Simulation summary

formula & space group & case & functional & remark & result \\
\hline
MgScSe2 & P4/mmm & - & DFT (PBEsol) & - & resistivity times mean free path, ρλ (mean over directions) 15.01 10⁻¹⁶ Ω m²; resistivity times mean free path, ρλ (in the basal plane) 14.35 10⁻¹⁶ Ω m²; resistivity times mean free path, ρλ (along c) 16.55 10⁻¹⁶ Ω m²; Poisson's ratio (Hill average) 0.267; longitudinal speed of sound in a polycrystal 5.221 km/s; transverse speed of sound in a polycrystal 2.942 km/s \\
HfPdGe2 & P4/mmm & - & DFT (PBEsol) & - & resistivity times mean free path, ρλ (mean over directions) 9.169 10⁻¹⁶ Ω m²; resistivity times mean free path, ρλ (in the basal plane) 11.04 10⁻¹⁶ Ω m²; resistivity times mean free path, ρλ (along c) 6.848 10⁻¹⁶ Ω m²; Poisson's ratio (Hill average) 0.422 \\
ZnCuNiY & R3m & - & DFT (PBEsol) & - & resistivity times mean free path, ρλ (mean over directions) 10.03 10⁻¹⁶ Ω m²; resistivity times mean free path, ρλ (in the basal plane) 8.215 10⁻¹⁶ Ω m²; resistivity times mean free path, ρλ (along c) 17.99 10⁻¹⁶ Ω m²; Poisson's ratio (Hill average) 0.315; longitudinal speed of sound in a polycrystal 4.575 km/s; transverse speed of sound in a polycrystal 2.377 km/s \\
VAu3 & P4/mmm & - & DFT (PBEsol) & not the ground state; doubtful & resistivity times mean free path, ρλ (mean over directions) 8.115 10⁻¹⁶ Ω m²; resistivity times mean free path, ρλ (in the basal plane) 6.851 10⁻¹⁶ Ω m²; resistivity times mean free path, ρλ (along c) 12.86 10⁻¹⁶ Ω m²; Poisson's ratio (Hill average) 0.386; longitudinal speed of sound in a polycrystal 3.821 km/s; transverse speed of sound in a polycrystal 1.649 km/s \\
La$_3$C & R$\bar{3}$m & - & DFT (PBEsol) & - & resistivity times mean free path, ρλ (mean over directions) 13.59 10⁻¹⁶ Ω m²; resistivity times mean free path, ρλ (in the basal plane) 13.14 10⁻¹⁶ Ω m²; resistivity times mean free path, ρλ (along c) 14.57 10⁻¹⁶ Ω m²; Poisson's ratio (Hill average) 0.317; longitudinal speed of sound in a polycrystal 2.627 km/s; transverse speed of sound in a polycrystal 1.361 km/s \\
Ir$_2$Cu & P$\bar{3}$m1 & - & DFT (PBEsol) & - & resistivity times mean free path, ρλ (mean over directions) 5.942 10⁻¹⁶ Ω m²; resistivity times mean free path, ρλ (in the basal plane) 5.798 10⁻¹⁶ Ω m²; resistivity times mean free path, ρλ (along c) 6.252 10⁻¹⁶ Ω m²; Poisson's ratio (Hill average) 0.283; longitudinal speed of sound in a polycrystal 5.194 km/s; transverse speed of sound in a polycrystal 2.857 km/s \\
CuAgLa$_2$ & P4/mmm & - & DFT (PBEsol) & - & resistivity times mean free path, ρλ (mean over directions) 12.15 10⁻¹⁶ Ω m²; resistivity times mean free path, ρλ (in the basal plane) 11.11 10⁻¹⁶ Ω m²; resistivity times mean free path, ρλ (along c) 14.95 10⁻¹⁶ Ω m²; Poisson's ratio (Hill average) 0.362; longitudinal speed of sound in a polycrystal 3.278 km/s; transverse speed of sound in a polycrystal 1.525 km/s \\
CuY$_2$Mg & P4mm & - & DFT (PBEsol) & - & resistivity times mean free path, ρλ (mean over directions) 10.02 10⁻¹⁶ Ω m²; resistivity times mean free path, ρλ (in the basal plane) 10.21 10⁻¹⁶ Ω m²; resistivity times mean free path, ρλ (along c) 9.651 10⁻¹⁶ Ω m²; Poisson's ratio (Hill average) 0.297; longitudinal speed of sound in a polycrystal 4.095 km/s; transverse speed of sound in a polycrystal 2.199 km/s \\
ScCaTeSe & R3m & - & DFT (PBEsol) & - & resistivity times mean free path, ρλ (mean over directions) 19.13 10⁻¹⁶ Ω m²; resistivity times mean free path, ρλ (in the basal plane) 16.00 10⁻¹⁶ Ω m²; resistivity times mean free path, ρλ (along c) 31.42 10⁻¹⁶ Ω m²; Poisson's ratio (Hill average) 0.243; longitudinal speed of sound in a polycrystal 4.742 km/s; transverse speed of sound in a polycrystal 2.763 km/s \\
RuMoHf$_2$ & P4/mmm & - & DFT (PBEsol) & - & resistivity times mean free path, ρλ (mean over directions) 7.406 10⁻¹⁶ Ω m²; resistivity times mean free path, ρλ (in the basal plane) 6.869 10⁻¹⁶ Ω m²; resistivity times mean free path, ρλ (along c) 8.778 10⁻¹⁶ Ω m²; Poisson's ratio (Hill average) 0.310; longitudinal speed of sound in a polycrystal 4.754 km/s; transverse speed of sound in a polycrystal 2.493 km/s \\
Zn$_3$Ni & I4/mmm & on the lattice of NiAu3 & DFT (PBEsol) & - & resistivity times mean free path, ρλ (mean over directions) 9.197 10⁻¹⁶ Ω m²; resistivity times mean free path, ρλ (in the basal plane) 8.838 10⁻¹⁶ Ω m²; resistivity times mean free path, ρλ (along c) 10.01 10⁻¹⁶ Ω m² \\
Ag$_2$MgSr & R$\bar{3}$m & - & DFT (PBEsol) & - & resistivity times mean free path, ρλ (mean over directions) 12.79 10⁻¹⁶ Ω m²; resistivity times mean free path, ρλ (in the basal plane) 10.47 10⁻¹⁶ Ω m²; resistivity times mean free path, ρλ (along c) 22.90 10⁻¹⁶ Ω m²; Poisson's ratio (Hill average) 0.280; longitudinal speed of sound in a polycrystal 3.431 km/s; transverse speed of sound in a polycrystal 1.896 km/s \\
CuSnTe2 & R-3m & - & DFT (PBEsol) & - & resistivity times mean free path, ρλ (mean over directions) 13.59 10⁻¹⁶ Ω m²; resistivity times mean free path, ρλ (in the basal plane) 13.78 10⁻¹⁶ Ω m²; resistivity times mean free path, ρλ (along c) 13.24 10⁻¹⁶ Ω m²; Poisson's ratio (Hill average) 0.322; longitudinal speed of sound in a polycrystal 3.694 km/s; transverse speed of sound in a polycrystal 1.895 km/s \\
CuAu$_2$Si & P4/mmm & - & DFT (PBEsol) & - & resistivity times mean free path, ρλ (mean over directions) 9.776 10⁻¹⁶ Ω m²; resistivity times mean free path, ρλ (in the basal plane) 9.897 10⁻¹⁶ Ω m²; resistivity times mean free path, ρλ (along c) 9.544 10⁻¹⁶ Ω m²; Poisson's ratio (Hill average) 0.423 \\
Ir$_2$VMo & P4/mmm & - & DFT (PBEsol) & - & resistivity times mean free path, ρλ (mean over directions) 5.847 10⁻¹⁶ Ω m²; resistivity times mean free path, ρλ (in the basal plane) 5.086 10⁻¹⁶ Ω m²; resistivity times mean free path, ρλ (along c) 8.342 10⁻¹⁶ Ω m²; Poisson's ratio (Hill average) 0.287; longitudinal speed of sound in a polycrystal 5.800 km/s; transverse speed of sound in a polycrystal 3.171 km/s \\
InRh$_2$Mg & P4/mmm & - & DFT (PBEsol) & - & resistivity times mean free path, ρλ (mean over directions) 12.57 10⁻¹⁶ Ω m²; resistivity times mean free path, ρλ (in the basal plane) 12.51 10⁻¹⁶ Ω m²; resistivity times mean free path, ρλ (along c) 12.68 10⁻¹⁶ Ω m²; Poisson's ratio (Hill average) 0.282; longitudinal speed of sound in a polycrystal 5.308 km/s; transverse speed of sound in a polycrystal 2.925 km/s \\
SnCuPdPt & I$\bar{4}$m2 & - & DFT (PBEsol) & - & resistivity times mean free path, ρλ (mean over directions) 10.79 10⁻¹⁶ Ω m²; resistivity times mean free path, ρλ (in the basal plane) 14.80 10⁻¹⁶ Ω m²; resistivity times mean free path, ρλ (along c) 6.997 10⁻¹⁶ Ω m²; Poisson's ratio (Hill average) 0.376; longitudinal speed of sound in a polycrystal 4.353 km/s; transverse speed of sound in a polycrystal 1.939 km/s \\
ZnHf$_2$N & R$\bar{3}$m & - & DFT (PBEsol) & - & resistivity times mean free path, ρλ (mean over directions) 14.69 10⁻¹⁶ Ω m²; resistivity times mean free path, ρλ (in the basal plane) 13.03 10⁻¹⁶ Ω m²; resistivity times mean free path, ρλ (along c) 19.72 10⁻¹⁶ Ω m²; Poisson's ratio (Hill average) 0.255; longitudinal speed of sound in a polycrystal 4.775 km/s; transverse speed of sound in a polycrystal 2.737 km/s \\
TiZrGe & P4/nmm & - & DFT (PBEsol) & - & resistivity times mean free path, ρλ (mean over directions) 12.45 10⁻¹⁶ Ω m²; resistivity times mean free path, ρλ (in the basal plane) 9.627 10⁻¹⁶ Ω m²; resistivity times mean free path, ρλ (along c) 30.07 10⁻¹⁶ Ω m²; energy relative to the P-62m structure 9.44 meV/atom; Poisson's ratio (Hill average) 0.283; longitudinal speed of sound in a polycrystal 5.910 km/s \\
ZrRuPdGa & I-4m2 & - & DFT (PBEsol) & - & resistivity times mean free path, ρλ (mean over directions) 15.35 10⁻¹⁶ Ω m²; resistivity times mean free path, ρλ (in the basal plane) 84.02 10⁻¹⁶ Ω m²; resistivity times mean free path, ρλ (along c) 5.825 10⁻¹⁶ Ω m²; Poisson's ratio (Hill average) 0.344; longitudinal speed of sound in a polycrystal 5.313 km/s; transverse speed of sound in a polycrystal 2.591 km/s \\
PdPtAuTa & I$\bar{4}$m2 & - & DFT (PBEsol) & - & resistivity times mean free path, ρλ (mean over directions) 13.56 10⁻¹⁶ Ω m²; resistivity times mean free path, ρλ (in the basal plane) 11.13 10⁻¹⁶ Ω m²; resistivity times mean free path, ρλ (along c) 24.14 10⁻¹⁶ Ω m²; Poisson's ratio (Hill average) 0.354; longitudinal speed of sound in a polycrystal 4.447 km/s; transverse speed of sound in a polycrystal 2.115 km/s \\
ordered Mg$_{0.5}$Zn$_{0.5}$Pd & P4/mmm & - & DFT (PBEsol) & - & resistivity times mean free path, ρλ (mean over directions) 11.86 10⁻¹⁶ Ω m²; resistivity times mean free path, ρλ (in the basal plane) 14.78 10⁻¹⁶ Ω m²; resistivity times mean free path, ρλ (along c) 8.494 10⁻¹⁶ Ω m²; Poisson's ratio (Hill average) 0.332; longitudinal speed of sound in a polycrystal 4.757 km/s; transverse speed of sound in a polycrystal 2.385 km/s \\
Ru$_2$Nb & I4/mmm & - & DFT (PBEsol) & - & resistivity times mean free path, ρλ (mean over directions) 8.282 10⁻¹⁶ Ω m²; resistivity times mean free path, ρλ (in the basal plane) 6.755 10⁻¹⁶ Ω m²; resistivity times mean free path, ρλ (along c) 15.11 10⁻¹⁶ Ω m²; Poisson's ratio (Hill average) 0.372; longitudinal speed of sound in a polycrystal 5.768 km/s; transverse speed of sound in a polycrystal 2.606 km/s \\
ReV$_2$ & P$\bar{3}$m1 & - & DFT (PBEsol) & - & resistivity times mean free path, ρλ (mean over directions) 8.072 10⁻¹⁶ Ω m²; resistivity times mean free path, ρλ (in the basal plane) 8.639 10⁻¹⁶ Ω m²; resistivity times mean free path, ρλ (along c) 7.135 10⁻¹⁶ Ω m²; Poisson's ratio (Hill average) 0.320; longitudinal speed of sound in a polycrystal 5.931 km/s; transverse speed of sound in a polycrystal 3.055 km/s \\